{"formula": "triclinic SrCaAs2P4", "sg": "P1", "xc": "PBEsol", "polycrystalline shear wave velocity [km/s]": 2.707, "θD from elastic constants [K]": 320.8}
{"formula": "orthorhombic SrLaAgSTe2", "sg": "Cmcm", "xc": "PBEsol", "polycrystalline shear wave velocity [km/s]": 2.087, "θD from elastic constants [K]": 226.9}
{"formula": "Na2Li2TaNb3Te8", "sg": "Cm", "xc": "PET-MAD-S 1.6 (machine-learned potential)", "polycrystalline shear wave velocity [km/s]": 2.206, "θD from elastic constants [K]": 251.7}
{"formula": "orthorhombic Sr2MgP2", "sg": "Cmc21", "xc": "PBEsol", "polycrystalline shear wave velocity [km/s]": 3.003, "θD from elastic constants [K]": 333.7}
{"formula": "Cs2Rb2Na8AsP3", "sg": "Fmm2", "xc": "SevenNet-0 (machine-learned potential)", "remark": "doubtful: it relaxed to a cell whose proportions differ from the given one's by over 8%", "polycrystalline shear wave velocity [km/s]": 1.882, "θD from elastic constants [K]": 194.4}
{"formula": "YScAlInN4", "sg": "Cm", "xc": "SevenNet-0 (machine-learned potential)", "polycrystalline shear wave velocity [km/s]": 3.962, "θD from elastic constants [K]": 574.7}
{"formula": "monoclinic NbV3B4", "sg": "Cm", "xc": "PET-MAD-S 1.6 (machine-learned potential)", "polycrystalline shear wave velocity [km/s]": 5.787, "θD from elastic constants [K]": 889.4}
{"formula": "monoclinic La4PdPSe2", "sg": "P2/m", "xc": "HSE06", "polycrystalline shear wave velocity [km/s]": 2.253, "θD from elastic constants [K]": 246.5}